isolated neutral C–Ar atom pair, lowest electronic state found, relative to the separate atoms
functional: scalar-relativistic PBE0
remark: not checked against measurements
interatomic potential energy U(r) at r = 2.4 Å: -0.013 eV

methylated amorphous SiO2 with 2.8 × 10¹⁴ Si-CH3/cm² and 1.4 × 10¹⁴ OH/cm² (SiOCH model), RuO4 adsorbed on a full inhibitor layer of (dimethylamino)trimethylsilane (bound by SiMe3(NMe2) + H* → SiC3H9* + C2H7N; 0.7 per nm²), 1.45 nm² cell
functional: transition-state theory on optB88-vdW//r²SCAN+rVV10
remark: not checked against measurements; one patch of a glass that a learned potential made; the slab may have a lower form; with estimated vibrations
Arrhenius activation energy for molecular desorption (250 °C): 0.58 eV
log10 of the first-order rate constant for molecular desorption in s⁻¹ at 150 °C: 8.4
log10 of the first-order rate constant for molecular desorption in s⁻¹ at 250 °C: 9.8
log10 of the first-order rate constant for molecular desorption in s⁻¹ at 350 °C: 10.7

regular Al-O bond near the interface of Al2O3 on Al0.25Ga0.75N(0001), 1.6 Å into the amorphous Al2O3 from interface 1, the Ga face, (0001), of Al0.25Ga0.75N against Al2O3, total charge 0, reaction: among the atoms of Al-O + H2O, a step that breaks Ga-O, O-Al, O-Al, Al-O and O-H and forms Ga-O, Al-O, O-H, O-Al, Al-O, Al-O and Al-O
functional: r²SCAN+rVV10
remark: one path at one site in one model; a more direct path may be much lower; more than one step, with one saddle converged; not checked against measurements
forward activation energy: 0.66 eV
reverse energy barrier: 1.31 eV

Me-amd/Co(0001) adlayer system, 0.85 nm² cell, Me-amd: N,N'-dimethylacetamidinate
functional: rev-vdW-DF2
remark: not checked against measurements; a forced packing, past saturation
adsorbate formation energy, averaged over all adsorbates at 4.7/nm², with respect to CH4(g), NH3(g) and H2(g): 4.37 eV